First-principles data

At the PET-MAD-S 1.6+D3(BJ) (machine-learned potential) level, ZrSSe (C2/m) (remark: without LO-TO splitting) shows a top optical phonon of 308 cm-1.